Calculated properties

formula, space group, case, method, remark, result
F-terminated m-HfO2(-111) (18.3 F nm⁻²), -, "ligand transfer F* + CF3COOH → CF3COO* + HF, which hands CF3COO to a top Hf atom (originally bonded to 5 F and 3 O), periodic surface cell, 1.31 nm² in area", r²SCAN+rVV10, "the ligand ends on another atom; the starting site has a lower form; the surface is metastable, as it has a lower form", zero-point correction to the reaction energy (from the separated reactants to the separated products) -0.07 eV
a-SiO2 (4.1 OH/nm²), -, "band of the wag of CH2 bonded to C and N (mixed with the umbrella of CH3 bonded to C; twist of CH2 bonded to C and N; one mode per cell) at the reacting site after the step O-H* + (O)2Hf(NEtMe)2* → (O)3Hf(NEtMe)* + HNEtMe (earlier: Hf(NEtMe)4 binds at O-H and loses NEtMe as HNEtMe, then the grafted group loses NEtMe as HNEtMe to another O-H), computational cell 1.5 nm² in area", PBEsol, "not checked against measurements; one small patch, and a learned potential made the glass; the product may have lower forms", "infrared intensity (per cell, field normal to the surface) 7.7 km/mol"
amorphous Ga-Zn oxide (Ga:Zn = 1:2), -, "O atom (bonded to 1 Ga and 3 Zn; 3.14 Å from the defect) at an O vacancy holding two H (charge +2; as one H on metal and a hydroxyl; the missing O was bonded to 1 Ga and 3 Zn; nearest metals Zn at 1.7 Å, Zn at 2.0 Å, Zn at 2.9 Å, Ga at 3.0 Å and Zn at 3.1 Å)", HSE06 on r²SCAN geometries, such values missed their lab check; a learned potential made the glass; includes a lasting rearrangement of the glass, quadrupole coupling C_Q of ¹⁷O -3.18 MHz
amorphous indium gallium oxide with an atomic In:Ga ratio of 1:2, -, "O atom (bonded to 1 In and 2 Ga; to 3 Ga without the defect; 1.69 Å from the defect) at an O vacancy with one H 4.3 Å away (charge +1; as H on metal; the missing O was bonded to 1 In and 2 Ga; the metals nearest to the vacant site are Ga at 1.9 Å, In at 2.0 Å, Ga at 2.3 Å, In at 2.9 Å and Ga at 3.5 Å)", r2SCAN, "not checked against measurements; a learned potential made the glass; without the cell's charged background, about 0.2 eV higher per unit of positive charge; with the core hole its sign may differ", initial-state O 1s binding-energy shift (relative to its element's mean in the defect-free film) 0.44 eV; initial-state O 1s binding-energy shift (relative to the same atom without the defect) 0.54 eV
a-In–Ga–Zn–O with cation ratio In:Ga:Zn = 4:1:1, -, "In atom (with a share of the trapped electrons; neighbours O at 2.08, 2.18 and 2.32 Å; H at 2.19 Å; nearest metal In at 2.90 Å; 1.64 Å from the defect) at an O vacancy holding one H (charge -1; as H on metal; the missing O was bonded to 4 In; nearest metals In at 1.6 Å, In at 2.0 Å, In at 2.3 Å, In at 2.7 Å and In at 3.8 Å)", LAK on r²SCAN geometries, "such values missed their lab check, which had only other elements; a learned potential made the glass; it may ionize in a larger cell; metals trap two of the electrons, and in HSE06 such forms are almost never as stable as charge +1", quadrupole coupling C_Q of ¹¹⁵In -272 MHz; field-gradient asymmetry η 0.61
amorphous indium gallium oxide with an atomic In:Ga ratio of 1:1, -, "O atom (bonded to 3 Ga; 3.69 Å from the defect) at interstitial H (charge -1; as H on metal; nearest metals Ga at 1.7 Å, Ga at 2.0 Å, In at 3.1 Å, In at 3.1 Å and In at 3.3 Å)", r2SCAN, "not checked against measurements; a learned potential made the glass; usually not the lowest form at this charge; without the cell's charged background, about 0.2 eV higher per unit of positive charge; with the core hole its sign may differ", initial-state O 1s binding-energy shift (relative to its element's mean in the defect-free film) 0.21 eV; initial-state O 1s binding-energy shift (relative to the same atom without the defect) -0.53 eV
clean Cu2O(111) slab, -, "Cl atom (in C3H7Cl2Si; bonded to Si) of reacted Si(nPr)Cl3 (split into C3H7Cl2Si (on Cu and O) and Cl (on Cu)), areal coverage of 0.81 per square nanometer", r²SCAN ΔSCF on r²SCAN+rVV10 geometries, "its lab check passed, but had no case like this; another termination may be more stable; the surface is metastable, as it has a lower form; includes a rearrangement of the slab; other products may be lower", "core-level Cl 2p3/2 binding energy (from the vacuum level of the adsorbate-free surface, calibrated to one measured line) 205.33 eV"
"acetic acid adsorbed on fluorinated wurtzite ZnO(0001), with 5.6 bridging F per nm²", -, "coverage 0.92 per nm², reacted: split into C2H3O2 (on Zn) and H (on F), 1 O-H bond opened", RPBE-D3//r²SCAN+rVV10, not checked against measurements; the slab has an unscreened polarization field; other products may be lower, reactive adsorption energy from the gas (negative if exothermic) -1.53 eV
an O vacancy in amorphous In-Sc oxide (In:Sc = 5:1), -, "10 sampled sites that can trap electrons, Fermi level at the conduction band minimum", HSE06, a learned potential made the glass; not checked against measurements, share of sites whose stable charge is +2 80 %; share of sites whose stable charge is 0 20 %
MgO, Fm-3m, "nearest-neighbor H_i–Ga_Mg pair, charge 0, C3v symmetry, local vibrational mode: the 2nd highest of 2, a bend or wag of H across its bond to Ga, 2-fold degenerate", HSE06 at r²SCAN's lattice, -, harmonic wavenumber 1160 cm-1
"thermal ALD of ZrAl3 on Al-terminated D023-ZrAl3(110) from Zr(N(CH3)2)3Cp, then Al(C2H5)3", -, "doses: 10 Pa for 2 s then 100 Pa for 10 s, with 5 s purges", a mean-field microkinetic model on optB88-vdW//rev-vdW-DF2 (worse than guessing on published processes), "this model missed its lab check; the model has no sink for the precursor's carbon, so any that stays limits growth; no growth of ZrAl3, with solid C favoured; that may be false, as this functional puts deposition too far uphill", net Al growth per cycle (200 °C) 0.00 atoms/nm²; net Zr growth per cycle (200 °C) 0.00 atoms/nm²
monoclinic ZrO2, P2_1/c, "Se_O, charge +1, spin 1/2, on the O site with 3 Zr at a mean 2.09 Å, about C1 symmetry, nucleus: Se with 2 O at 2.42 to 2.58 Å and 4 Zr at 2.52 to 2.95 Å, part of the defect and with the most spin", HSE06, this charge is never the stable one; the isotropic part lacks core polarization; in a test radical the isotropic part was over 25% off the all-electron value, principal ⁷⁷Se hyperfine value (smallest in size) -298 MHz; principal ⁷⁷Se hyperfine value (middle in size) -303 MHz; principal ⁷⁷Se hyperfine value (largest in size) 654 MHz